RPBE//rev-vdW-DF2 predicts that surface decomposition of MoOI$_3$* to MoOI$_2$* + I* on the Si termination of Mo$_5$Si$_3$(110) (remark: this method puts whole depositions too far uphill) has a reaction energy (each species adsorbed separately) of -0.86 eV.
optB88-vdW//rev-vdW-DF2 gives CHCHCCHCHCC(a) → CHCHCCHCH(a) + C2(a) at the Al-terminated NiAl(100) surface (remark: not checked against measurements) a reaction energy (each species adsorbed separately) of -0.37 eV.
optB88-vdW//rev-vdW-DF2 gives the reaction Ta((CH3)3CN)(N(CH3)2)2(NH2)* → Ta((CH3)3CN)(HN(CH3)2)(N(CH3)2)(NH)* on N-terminated ε-TaN(10-11) (remark: this method puts whole depositions too far uphill) a reaction energy (each species adsorbed separately) of 0.09 eV.
optB88-vdW//rev-vdW-DF2 gives the reaction Si3H8* → SiH3SiHSiH3* + H* on Si-terminated Mo3Si(110) precovered with 5.9 I per nm² (1.35 nm² cell) (remark: not checked against measurements; it may split as it lands; an adsorbate has partly split) a reaction energy (each species adsorbed separately) of 1.02 eV.
RPBE//rev-vdW-DF2 predicts that the reaction Al(MeCp)(CH3)2* → Al(MeCp)(CH3)* + CH3* on Al-terminated D023-ZrAl3(110) (remark: this method puts whole depositions too far uphill) has a reaction energy (each species adsorbed separately) of -0.35 eV.
PBE0-D3(BJ) on r2SCAN+rVV10 geometries predicts that the reaction Si-Si + HCl → Si-Cl + H-Si of one molecule with one Si-Si bond in hydrogenated amorphous silicon (a-Si:H) containing 10% hydrogen (H$_{12}$Si$_{108}$ supercell) (representative site, Si–Si bond 2.29 Å, attacked Si bound to 1 H and 3 Si, leaving Si bound to 4 Si at 103°, 113° and 123° to the bond) (remark: the same calculation in r2SCAN+rVV10 missed its lab check on reaction energies; a learned potential made the glass; other bonds change too; some cells of the glass have a lower form; the attacked bond doesn't fully break) has a reaction energy (from the free gas and the empty glass, negative if favourable) of 0.57 eV.
r2SCAN+rVV10//rev-vdW-DF2 gives the reaction CCHCHCHCC* + O* → CCCHCHCC* + OH* on the Ir(100) surface (remark: not checked against measurements) a reaction energy (each species adsorbed separately) of -0.50 eV.
PBE0-D3(BJ) on r2SCAN+rVV10 geometries predicts that the reaction Si-O + H2S → Si-SH + H-O of one molecule with one Si-O bond in borophosphosilicate glass (Si$_{28}$B$_6$P$_4$O$_{75}$, B:P:Si = 3:2:14) (one typical bond, r = 1.62 Å, θ(Si–O–Si) = 143°, nearest neighbors of attacked Si: 4 O, of leaving O: 2 Si) (remark: the same calculation in r2SCAN+rVV10 missed its lab check on reaction energies; the glass is a bond-switching model) has a reaction energy (from the free gas and the empty glass, negative if favourable) of 1.58 eV.
PBE0-D3(BJ) on r2SCAN+rVV10 geometries predicts that the reaction B-N + H2S → B-SH + H-N of one molecule with one B-N bond in a-BN with sp² hybridization (attack on B bonded to 3 N, cleaving one typical 1.51 Å bond to N that links 3 B, at 102° and 125° to that bond) (remark: the same calculation in r2SCAN+rVV10 missed its lab check on reaction energies; the glass is a bond-switching model; other bonds change too) has a reaction energy (from the free gas and the empty glass, negative if favourable) of 0.77 eV.
rev-vdW-DF2 predicts that CHOH(a) → CH(a) + OH(a) at the Al-terminated Ni$_2$Al$_3$(10$\bar{1}$1) surface (remark: not checked against measurements) has a reaction energy (each species adsorbed separately) of -2.78 eV.
optB88-vdW//rev-vdW-DF2 predicts that the dissociation of adsorbed Si$_2$H$_6$ into adsorbed SiH$_3$SiH$_2$ and adsorbed H on the Si-terminated (011) surface of IrSi (b < a < c setting) precovered with 8.9 Cl per nm² (supercell area of 1.57 nm²) (remark: not checked against measurements) has a reaction energy (each species adsorbed separately) of -1.12 eV.
RPBE//r2SCAN+rVV10 predicts that the etch step (*N)SiF3 + HF(g) → *NH + SiF4(g) (HF breaking the last Si-N back bond, with a neighbouring group of the surface as the proton's relay; once the site has reacted with 2 HF) on amorphous Si$_3$N$_4$ functionalized with NH$_2$ (4.3/nm²) and NH (4.3/nm²) (reaction site: Si, initial bonds to F: 1.58, 1.58 and 1.58 Å, to N: 1.67 Å, bond broken: 1.67 Å, cell area: 1.16 nm²) (remark: not checked against measurements; its edge-sharing tetrahedra may be unusually reactive; one patch of a glass that a learned potential made; one site of one small amorphous model; the surface is metastable, as it has a lower form) has a reaction energy (from the separated reactants to the separated products) of -0.40 eV.
ωB97M-V//r2SCAN+rVV10 gives the etch step *GaF + HF(g) → *GaF-F + H (on 1 P) (HF splitting its H-F bond; once the site has reacted with 1 HF) on clean GaP(110) (1.25 nm² supercell) (remark: not checked against measurements; other bonds change too; the product isn't quite the equation's) a reaction energy (from the separated reactants to the product) of -0.91 eV.
r2SCAN+rVV10 gives the reaction Si-N + CH3OH → Si-OCH3 + H-N of one molecule with one Si-N bond in a-Si$_2$N$_2$O (for one typical Si–N bond of length 1.69 Å, Si bound to 1 O and 3 N, departing N bound to 3 Si, Si–N–Si angles of 90° and 156° to this bond) (remark: this method missed its lab check on reaction energies; a learned potential made the glass; other bonds change too; the attacked bond doesn't fully break) a reaction energy (from the free gas and the empty glass, negative if favourable) of 2.61 eV.
RPBE//r2SCAN+rVV10 gives the ligand transfer O* + PF5 → O-PF4* + F*, which hands F to a top Mo atom (originally bonded to 6 O) on bare (010) surface of α-MoO$_3$ (1.29 nm² supercell) (remark: not checked against measurements; the ligand ends on another atom; the slab may be too thin) a reaction energy (from the separated reactants to the product) of 1.55 eV.
rev-vdW-DF2 predicts that Co(CH$_2$CCH$_2$)(CO)$_2$* → Co(CH$_2$CCH$_2$)(CO)* + CO* on Co(0001) (remark: this method puts whole depositions too far uphill) has a reaction energy (each species adsorbed separately) of -0.26 eV.